[PET-OMAD-S+D3(BJ) (machine-learned potential)] SnCu2S2Se [Cmc2_1, no. 36]: lowest q = 0 optical phonon frequency ν_opt (minus sign if imaginary) = 38.45 cm^-1
[r²SCAN] InZnKCl6 [P312, no. 149]: lowest q = 0 optical phonon frequency ν_opt (minus sign if imaginary) = 64.94 cm^-1
[LDA] Si2H2Cl4 [P2_1/c, no. 14], pressurized to 4 GPa: lowest q = 0 optical phonon frequency ν_opt (minus sign if imaginary) = 55.63 cm^-1
[SevenNet-l3i5 (machine-learned potential)] NiRhSr2Si2 [P-4m2, no. 115]: lowest q = 0 optical phonon frequency ν_opt (minus sign if imaginary) = 70.19 cm^-1
[BLYP] CsIO3 [R3m, no. 160], -2.4% equibiaxial strain in (0001), other strain components zero: lowest q = 0 optical phonon frequency ν_opt (minus sign if imaginary) = 69.06 cm^-1
[HSE] BiLa4Te3 [Cmmm, no. 65]: lowest q = 0 optical phonon frequency ν_opt (minus sign if imaginary) = 47.97 cm^-1
[MACE-MPA-0 (machine-learned potential)] SnAl2SrBa2Se9 [P-3m1, no. 164]: lowest q = 0 optical phonon frequency ν_opt (minus sign if imaginary) = -61.90 cm^-1
[MACE-MPA-0+D3(BJ) (machine-learned potential)] RhCaO6Br [P312, no. 149]: lowest q = 0 optical phonon frequency ν_opt (minus sign if imaginary) = 53.00 cm^-1